Computed values

With WC, we obtain for orthorhombic MgZnGeO$_4$ (No. 74) (remark: doubtful) a hole mass (harmonic mean over directions) of 1.353 m_e.

With optPBE-vdW, we obtain for Ca5As8 (C2/m) a hole mass (harmonic mean over directions) of 0.251 m_e.